DFT results

According to HSE06, V_Si in zircon (O4SiZr) (charge 0, spin 1, about C1 symmetry) (remark: such values missed their lab check; a lower, rearranged state exists; the state is in doubt; not corrected for spin contamination) has a spin-spin contribution to the zero-field splitting D of 55735 MHz and an absolute value of the rhombic ZFS parameter E (spin-spin part) of 279 MHz.

At the DD-PBE0 on HSE06 geometries level, Li_C in C in Fd-3m, No. 227 (charge 0, spin 3/2, about C3v symmetry) (remark: such values missed their lab check; not corrected for spin contamination) shows a spin-spin contribution to the zero-field splitting D of -357 MHz and an absolute value of the rhombic ZFS parameter E (spin-spin part) of 0.00 MHz.

At the r²SCAN on HSE06 geometries level, the Mg_Si-Be_Si associate in 4H-CSi in P6_3mc, No. 186 (4H polytype, charge 0, spin 1, on the hexagonal site of Si and the hexagonal site of Si, about C1 symmetry) (remark: such values missed their lab check; may be spin-contaminated; not corrected for spin contamination) shows a spin-spin contribution to the zero-field splitting D of 1433 MHz and an absolute value of the rhombic ZFS parameter E (spin-spin part) of 269 MHz.

At the r²SCAN on HSE06 geometries level, the O_i-Hf_Si associate in low quartz (O2Si) (charge +2, spin 1, about C1 symmetry) (remark: such values missed their lab check; not corrected for spin contamination) shows a spin-spin contribution to the zero-field splitting D of 56935 MHz and an absolute value of the rhombic ZFS parameter E (spin-spin part) of 232 MHz.